1. Sb_6 cluster on monolayer MoS2, lowest form found, unreacted with the surface: HSE06+D3(BJ)//r2SCAN+rVV10 (remark: the same calculation in r2SCAN+rVV10 missed its lab check) energy gain per atom on clustering of isolated adatoms (positive if clustering is favourable) 2.06 eV, binding energy per atom relative to free atoms (positive = bound) 2.55 eV, dissociation energy into adsorbed 4-atom and 2-atom clusters 1.51 eV
2. amorphous-phase Ga2O3, O atom (bonded to 3 Ga; 3.85 Å from the defect) at an O vacancy (charge 0; the missing O was bonded to 3 Ga; nearest metals Ga at 1.7 Å, Ga at 1.9 Å, Ga at 3.1 Å, Ga at 3.2 Å and Ga at 3.7 Å): DFT (r2SCAN) (remark: such values missed their lab check; a learned potential made the glass; includes a lasting rearrangement of the glass) nuclear quadrupole coupling constant C_Q of ¹⁷O 5.98 MHz, electric-field-gradient (EFG) asymmetry η 0.17
3. non-crystalline Al2O3 with 7.2 F atoms per square nanometre, reaction AlCl2* + F* + HCl(g) → AlCl3* + HF(g) at a top Al atom (originally bonded to 2 O and 2 F), 1.11 nm² cell: rev-vdW-DF2//r2SCAN+rVV10 (remark: not checked against measurements; a state may be metastable; one patch of a glass that a learned potential made; the surface is metastable, as it has a lower form) reaction energy of the ligand uptake step 1.15 eV
4. CH3C(C)CHC(C)CH adsorbed on the Ru(0001) surface: optB88-vdW//rev-vdW-DF2 (remark: the same calculation in rev-vdW-DF2 missed its lab check) ΔE_f [CH4(g)/H2(g) reference] 6.42 eV
5. In-Ga-O in the amorphous phase (In:Ga at. ratio 1:1), O atom (neighbours Ga at 2.11 Å (which has 5 O), In at 2.11 Å (6 O), In at 2.22 Å (5 O), In at 2.28 Å (7 O)), defect-free, quenched sample 4, 1 eV broadening, energy scale calibrated to ZnO's measured peak: r2SCAN with half a core hole (remark: such values missed their lab check; a learned potential made the glass) photon energy at which the O K-edge absorption cross section first reaches 0.25 Mb 531.56 eV, normalized first moment of the O K-edge XAS spectrum over 528–548 eV 538.28 eV, photon energy of the 1st of 2 absorption maxima at the oxygen K edge 533.6 eV, energy of the 2nd of 2 maxima in the oxygen K-edge X-ray absorption spectrum 538.5 eV
6. nitrogen-on-oxygen substitutional defect in InGaZnO4 (amorphous), at an O site originally bonded to Ga at 1.83 Å, In at 2.11 Å, In at 2.18 Å, In at 2.27 Å: hybrid DFT (HSE06) (remark: a learned potential made the glass; not checked against measurements, and a related check on crystals missed; a single hole may be bound too weakly; one site in one model) donor ionization energy (+/0) 0.60 eV, (0/-) acceptor level below the conduction band 1.22 eV, (+/0) donor level above the valence band 1.88 eV, acceptor ionization energy (0/-) 1.26 eV
7. reaction Mo(CH2CHCH2)Cp(CO)2* → Mo(CH2CHCH)Cp(CO)2* + H* on Mo(110) precovered with 1.1 (Cp) per nm², 1.75 nm² cell: optB88-vdW//rev-vdW-DF2 (remark: the same calculation in rev-vdW-DF2 missed its lab check on clean surfaces' barriers) E_a,app (from the gas-phase reactant) -4.19 eV, change in transition-state energy from the clean surface, with both energies relative to the gas -0.09 eV
8. a-SiO2 with a surface OH coverage of 4.1 per nm², reaction MoOF4 → MoOF3* + F* (opening one of the surface's Si-O bonds), 1.45 nm² cell, gas at 10 Pa: transition-state theory on HSE06-D3(BJ)//r2SCAN+rVV10 (remark: r2SCAN+rVV10 missed its lab check on sticking probabilities; one patch of a glass that a learned potential made; the slab has a lower form; with estimated vibrations) base-10 logarithm of the unimolecular rate constant from the adsorbed state in s⁻¹ at 250 °C 5.1
9. gaseous Cu(OH)(dmap), name: (1-dimethylamino-2-propoxo)(hydroxo)copper: binary-encounter-Bethe (BEB) theory on Hartree-Fock orbitals with an ωB97M-V threshold (remark: not checked against measurements; Hartree-Fock's electronic state may differ from DFT's) peak value of the total electron ionisation cross-section Q_ion 19.8 Å², electron impact energy at maximum σ_ion 89 eV
10. pristine (010) facet of Pnma NiSi (smallest lattice constant b), C atom (in C2H5Zn; bonded to 3 H and C) of reacted ZnEt2 (split into C2H5Zn (on Ni and Si) and C2H5 (on Si)), coverage 0.44 per nm²: PBEsol ΔSCF on r2SCAN+rVV10 geometries (remark: not checked against measurements; the thin slab distorts; the surface is metastable, as it has a lower form; other products may be lower) binding-energy shift of the C 1s XPS peak, vacuum-referenced by adding the adsorbate-free surface's work function, relative to C attached to 3 H and one C in gas-phase ZnEt2 -1.46 eV
11. BN in F-43m, no. 216, Be_B at the ISF on the (111) plane, charge -1: HSE06 on r2SCAN geometries (remark: not checked against measurements) dopant segregation energy at the site closest to the fault plane, taken from the side of the polar fault with the lower dopant energy, negative values meaning segregation is favored -0.055 eV
12. gaseous GaFBr2, name: dibromofluorogallium: ωB97M-V//ωB97X-D3(BJ) Ga 4s weight in the excess-electron MO of the relaxed anion 37 %, Br 4p weight in the excess-electron MO of the relaxed anion 30 %, Ga 4p weight in the excess-electron MO of the relaxed anion 20 %, F 2p weight in the excess-electron MO of the relaxed anion 6 %, added-electron orbital character not attributable to occupied free-atom shells (geometry-optimized anion) 8 %, root-mean-square radius of the excess electron's orbital at the optimized anion geometry 2.1 Å
13. hafnon (HfSiO4), V_Si center, charge 0, spin 1, about C1 symmetry, nucleus: O with 1 Si at 1.64 Å and 2 Hf at 2.14 to 2.24 Å, 2.67 Å from the atom with the most spin: PBEsol on HSE06 geometries (remark: a lower, rearranged state exists; the state is in doubt) isotropic ¹⁷O hyperfine constant A_iso -2.60 MHz, anisotropic ¹⁷O hyperfine coupling constant b (A∥ = a + 2b) -2.23 MHz, ¹⁷O quadrupole coupling constant -2.18 MHz, N↑ − N↓ in the atom's Voronoi cell 0.024 electrons
14. cubic rocksalt (B1) GaN with 16.7% lutetium substitution on the cation sublattice, stress-free, one quasi-random Ga40Lu8N48 cell: DFT (r2SCAN) (remark: the same calculation in r2SCAN+rVV10 missed its lab check) energy referenced to the wurtzite polymorph 689.7 meV per formula unit
15. monoclinic HfO2 in P21/c, Li on Hf's site, net spin 2 μB at charge +1 and 1 μB at charge 0: HISS (remark: the same atoms are lower as another defect; such values missed their lab check) effective vibrational quantum ħΩ at charge +1 along the generalized coordinate Q between charge states +1 and 0 34 meV, relaxation energy in charge state 0, from the equilibrium geometry of charge state +1 1.69 eV, Huang–Rhys factor in charge state 0, starting from the geometry of charge state +1 38, effective vibrational quantum ħΩ at charge 0 along the generalized coordinate Q between charge states +1 and 0 41 meV, PL FWHM (0 K, electron capture, initial charge +1) 0.62 eV
16. loss of one F atom from adsorbed CH3F to the surface, forming CH3* and F*, on Si-terminated Mo3Si(110): rev-vdW-DF2 (remark: a structure isn't fully relaxed) d_TS(C-F), breaking bond 1.96 Å, modulus of the imaginary harmonic frequency of the transition structure on a rigid slab 313 cm⁻¹, q_Bader(ads) at the TS -0.53 e, ZPE difference between transition state and initial state -0.12 eV
17. cristobalite-like GeSe2 in I-42d, interstitial F: r2SCAN+rVV10 with HSE06 band edges (remark: a lower state may be missing) max. stable charge state q 1 e, lowest thermodynamically stable charge state -1 e
18. amorphous phase of In-Ga-Zn-O with 4:2:3 cation stoichiometry, Zn atom (bonded to 4 O at 1.91 to 2.06 Å), defect-free, quenched sample 3: r2SCAN with semicore states (remark: such values missed their lab check; a learned potential made the glass) ⁶⁷Zn quadrupolar coupling constant C_Q -17.9 MHz
19. C in Fd-3m, no. 227, Na_C center, in its lowest form at each charge: DFT (r2SCAN) relaxation volume in charge state 0 10.5 Å3, biaxial strain coefficient of the formation energy, (001) plane, tensile strain positive, charge state q = 0 -528 meV/%, dE_f/dε (uniaxial stress ∥ [110], tensile ε > 0, q = 0) -261 meV/%
20. ZnO, N_O center, charge 0, spin 1/2, about Cs symmetry, nucleus: O with 4 Zn at 1.97 to 1.99 Å, 3.21 Å from the atom with the most spin, mean of 4 alike: DD-PBE0 on HSE06 geometries (remark: its structure isn't quite that of the measured centre) isotropic ¹⁷O hyperfine constant A_iso -2.37 MHz, anisotropic ¹⁷O hyperfine coupling constant b (A∥ = a + 2b) -2.62 MHz, ¹⁷O quadrupole coupling constant 0.16 MHz, N↑ − N↓ in the atom's Voronoi cell 0.013 electrons
21. In-Ga-O in the amorphous phase (In:Ga at. ratio 3:1), In atom (bonded to 5 O; 3.58 Å from the defect) at an O vacancy (charge +2; the missing O was bonded to 1 In and 2 Ga; nearest metals Ga at 2.1 Å, In at 2.3 Å, Ga at 2.8 Å, In at 3.4 Å and Ga at 3.4 Å): HSE06 on r2SCAN geometries (remark: such values missed their lab check, which had only other elements; a learned potential made the glass; includes a lasting rearrangement of the glass) quadrupole coupling constant C_Q of ¹¹⁵In -346 MHz
22. the gas-phase reaction InMe2(NC4H8) → InMe2 + NC4H8, NC4H8: pyrrolidino: PBE0-D3(BJ) In-N internuclear distance to the outgoing ligand in the undissociated reactant 2.031 Å, summed Wiberg-Mayer bond order to the departing ligand 0.93, relaxed force constant of the bond that breaks 274 N/m, q_Bader(LG), reactant (LG = leaving group) -0.56 e, ΔE_elec for dissociation into unrelaxed fragments 276 kJ/mol
23. polar orthorhombic (Pca21) ZrO2 with Y on 6.25% of the cation sites and Ta on 6.25% of the cation sites, (001) film at 0% biaxial strain, one quasi-random Zr28Y2Ta2O64 cell, uniform polarization reversal through the tetragonal structure: HSE06 on r2SCAN+rVV10 geometries calculated bandgap energy (at the transition state) 5.47 eV
24. one Mo atom on free-standing monolayer 1H-MoSe2 with one Mo vacancy, where it lands: r2SCAN+rVV10 net Bader charge of Mo 1.00 e, Mo magnetic moment (Hirshfeld) 2.36 Bohr magnetons, total spin moment M_tot 0 Bohr magnetons, minimum Mo–Se distance 2.37 Å